Simulation summary

In5N2As2Sb in R3m / r²SCAN / heat of formation: 0.03 eV atom⁻¹
Al₅IrTi₂ in C2/m / PET-OMat-S (machine-learned potential) / heat of formation: -0.42 eV atom⁻¹
Ti4RuAu in P4/mmm / MACE-MPA-0 (machine-learned potential) / heat of formation: -0.45 eV atom⁻¹
W₂HfSe₈ in P-3m1 / LDA (remark: doubtful: it includes the strain energy of another functional's geometry) / heat of formation: -0.14 eV atom⁻¹
In₃AuAs₂S₂ in P-4m2 / GGA-PBEsol / heat of formation: -0.23 eV atom⁻¹
CuBiTe3 in Cmc21 / vdW-DF3-opt2 / heat of formation: -0.04 eV atom⁻¹
BaSr2Hg4 in Immm / SevenNet-l3i5 (machine-learned potential) / heat of formation: -0.54 eV atom⁻¹
Co₆Ta₇ in R-3m / PET-OMat-S (machine-learned potential) / heat of formation: -0.26 eV atom⁻¹
Hg₅Cd₂S₄Se₃ in R3m / r²SCAN / heat of formation: -0.36 eV atom⁻¹
Cu₁₅Pd in P-6m2 / GGA-PBEsol / heat of formation: 0.00 eV atom⁻¹
TiZn₂Ag₄GeS₈ in C2 / r²SCAN / heat of formation: -0.66 eV atom⁻¹
C₁₄H₈S₂ in P2₁/c / r2SCAN+D3(BJ) / heat of formation: -0.02 eV atom⁻¹
Al₃Ga₅Sb₅As₃ in Pm / GGA-PBEsol / heat of formation: -0.06 eV atom⁻¹
Pd3Co4Ni in Pm / MACE-MPA-0 (machine-learned potential) / heat of formation: 0.05 eV atom⁻¹
Mn₃Si in Pm-3m / PET-OMat-S (machine-learned potential) / heat of formation: -0.31 eV atom⁻¹ [lab value: Mn3Si (Fm-3m): formation enthalpy -137 kJ/mol (298 K)]
Pd6Cd in R-3 / MACE-MPA-0 (machine-learned potential) / heat of formation: -0.09 eV atom⁻¹
Zn₄Cd₄Se₇Te in Pmm2 / PET-OMat-S (machine-learned potential) / heat of formation: -0.62 eV atom⁻¹
TiHfBiKO₆ in F-43m / r²SCAN / heat of formation: -2.63 eV atom⁻¹
TcCsF₆ in R-3m / GGA-PBEsol / heat of formation: -2.32 eV atom⁻¹
Bi₂NiLa in P4/nmm / GGA-PBEsol / heat of formation: -0.59 eV atom⁻¹
U2Zr in P6/mmm / r²SCAN / heat of formation: 0.12 eV atom⁻¹
In₄YLaCa₂Si₄ in C2/m / GGA-PBEsol / heat of formation: -0.37 eV atom⁻¹
Li₃AsO₄ in P-43n / SevenNet-0 (machine-learned potential) / heat of formation: -1.84 eV atom⁻¹ [lab value: Li3AsO4 (Pmn21): formation enthalpy -1702.4 kJ/mol (298.15 K)]
Sc₆TeO₁₂ in R-3 / LDA (remark: doubtful: it includes the strain energy of another functional's geometry) / heat of formation: -3.46 eV atom⁻¹